Computed values

InGaZnO4 (amorphous), In atom (bonded to 6 O; 3.64 Å from the defect) at interstitial H (charge -1; as H on metal; nearest metals Zn at 1.6 Å, Zn at 1.8 Å, In at 2.7 Å, In at 2.7 Å and Zn at 3.2 Å)
functional: r²SCAN
remark: such values missed their lab check, which had only other elements; a learned potential made the glass; usually not the lowest form at this charge; includes a lasting rearrangement of the glass; the sign means little, as η is near 1
quadrupole coupling C_Q of ¹¹⁵In: 269 MHz
field-gradient asymmetry η: 0.93